DFT results

ThFeH6 (R-3m), Y substituting for Th, 1 in 4 by DFT (r2SCAN) → M_tot per cell 1 μB, largest atomic spin magnetic moment 0.435 μB
monoclinic SrY2Te4 (#10), neutral vacant yttrium site (site 1 of 2), supercell size: 28 atoms by DFT (PBEsol) (remark: doubtful) → M_tot per cell 1 μB, largest atomic spin magnetic moment 0.078 μB
Rb2PtBr2I4 (I4/mmm), Se substituting for Br, 1 in 8 by DFT (PBEsol) → M_tot per cell 1.005 μB, largest atomic spin magnetic moment 0.480 μB
KMnSbI6 (P312), neutral I vacancy, 27-atom cell by DFT (r2SCAN) → M_tot per cell 16 μB, largest atomic spin magnetic moment 4.448 μB
rhombohedral Ba2OsBiO6 (#148), sulfur dopant on an oxygen site, substituted fraction x = 1/18 by DFT (PBEsol) (remark: not the ground state; doubtful: two programs disagree under PBEsol) → M_tot per cell 9 μB
Cr2InSe4 (I41/amd), Zn substituting for In, 1 in 4 by hybrid DFT (HSE06) → M_tot per cell 26.57 μB, largest atomic spin magnetic moment 3.363 μB
trigonal ScAl5N6 (#157), neutral vacant aluminum site (site 1 of 2), supercell size: 36 atoms by optB88-vdW → M_tot per cell 3.001 μB, largest atomic spin magnetic moment 0.489 μB
wolframite-type MgMoO4 (P2/c), Si substituting for Mg, 25% Si by LDA (VWN) (remark: doubtful: a missing or small moment may come from starting with too little spin, or none) → M_tot per cell 0.001 μB, largest atomic spin magnetic moment 0.000 μB
monoclinic MgSnFeF6 (#5), neutral oxygen in an interstitial position, supercell size: 27 atoms by TASK → M_tot per cell 14 μB, largest atomic spin magnetic moment 4.289 μB
orthorhombic KCuS (#62), iodine dopant on a sulfur site, substituted fraction x = 1/8 by r²SCAN+D3(BJ)-ATM → M_tot per cell 1 μB, largest atomic spin magnetic moment 0.086 μB
orthorhombic magnesium germanium nitride, boron dopant on a germanium site, substituted fraction x = 1/8 by MVS → M_tot per cell 0.999 μB, largest atomic spin magnetic moment 0.304 μB
trigonal CdHgSeTe (#156), neutral antisite tellurium on the cadmium sublattice (next to 4 Se), supercell size: 32 atoms by DFT (PBEsol) (remark: doubtful) → M_tot per cell 0.104 μB, largest atomic spin magnetic moment 0.028 μB
orthorhombic NbBr2I2 (#71), sulfur dopant on an iodine site (site 1 of 2), substituted fraction x = 1/16 by rVV10 → M_tot per cell 1 μB, largest atomic spin magnetic moment 0.297 μB
IrNi2 (I4/mmm), Pt substituting for Ir, 20% Pt by DFT (r2SCAN) (remark: doubtful) → M_tot per cell 11.41 μB, largest atomic spin magnetic moment 0.847 μB
rhombohedral magnesium carbodiimide (#166), cobalt dopant on a magnesium site, substituted fraction x = 1/16 by DFT (PBEsol) (remark: doubtful: two programs disagree under PBEsol) → M_tot per cell 3 μB, largest atomic spin magnetic moment 2.460 μB
hexagonal RbLiCrO4 (#173), platinum dopant on a lithium site, substituted fraction x = 1/6 by DFT (LDA) → M_tot per cell 1 μB, largest atomic spin magnetic moment 0.837 μB
orthorhombic In2Al2P3As (#42), tin dopant on an arsenic site, substituted fraction x = 1/4 by r²SCAN+rVV10 → M_tot per cell 0.926 μB, largest atomic spin magnetic moment 0.145 μB
rhombohedral Li4SrAs2 (#166), sulfur dopant on an arsenic site, substituted fraction x = 1/14 by hybrid DFT (HSE06) (remark: doubtful) → M_tot per cell 0.250 μB, largest atomic spin magnetic moment 0.004 μB
LaNbO4 (I41/a), Ce substituting for La, 25% Ce by hybrid DFT (HSE06) → M_tot per cell 1 μB, largest atomic spin magnetic moment 0.951 μB
stannite copper cadmium tin sulphide, erbium dopant on a cadmium site, substituted fraction x = 1/4 by DFT (PBEsol) (remark: doubtful) → M_tot per cell 2.331 μB, largest atomic spin magnetic moment 2.406 μB
orthorhombic Cs2TiP2 (#72), niobium dopant on a titanium site, substituted fraction x = 1/6 by DFT (LDA) → M_tot per cell 0.995 μB, largest atomic spin magnetic moment 0.270 μB
Na2NiPbO4 (P2/m), neutral H interstitial, 32-atom cell by DFT (PBEsol) (remark: doubtful: the moment doesn't fit the electron count, so bands are partly filled on this k-mesh) → M_tot per cell 7.832 μB, largest atomic spin magnetic moment 1.550 μB
monoclinic Mg2CuInSe4 (#8), neutral vacant indium site, supercell size: 32 atoms by DFT (PBEsol) (remark: doubtful: the moment doesn't fit the electron count, so bands are partly filled on this k-mesh) → M_tot per cell 0.722 μB, largest atomic spin magnetic moment 0.089 μB
Rb3KCu2P2 (Pm), Ba substituting for K, 1 in 6 by WC (remark: doubtful) → M_tot per cell 0.240 μB, largest atomic spin magnetic moment 0.038 μB